Calculated properties

PBEsol gives Sr4Al3Ga3 [Amm2, No. 38] a bulk modulus K of 38 GPa.